First-principles data

Q: What does r2SCAN meta-GGA give for tetragonal Y<sub>9</sub>N<sub>11</sub> (P4/mmm)?
A: The volume per atom is 15.4 Å³ per atom.

Task: estimate the r2SCAN meta-GGA result for LiBeGaAs2 (P-4m2).
Answer: volume per atom 17.7 Å³ per atom

Q: What does r2SCAN meta-GGA give for D022 Mn<sub>3</sub>Ge?
A: The volume per atom is 12.8 Å³ per atom.

Task: estimate the r2SCAN meta-GGA result for orthorhombic WTaMn<sub>2</sub>N<sub>4</sub> (Pmmn).
Answer: volume per atom 10.2 Å³ per atom

Q: What does DFT (PBEsol) give for rhombohedral NbHfN<sub>2</sub> (R-3m)?
A: The volume per atom is 10.9 Å³ per atom.

Task: estimate the r2SCAN meta-GGA result for La3InHf5Se3S10 (C2/m).
Answer: volume per atom 24.1 Å³ per atom

Q: What does r2SCAN meta-GGA give for cubic Zr<sub>3</sub>ScO<sub>4</sub> (Pm-3m)?
A: The volume per atom is 11.7 Å³ per atom.

Q: What does r2SCAN meta-GGA give for tetragonal WTi<sub>4</sub>Ge<sub>5</sub>Sb<sub>5</sub> (P4/n)?
A: The volume per atom is 18.6 Å³ per atom.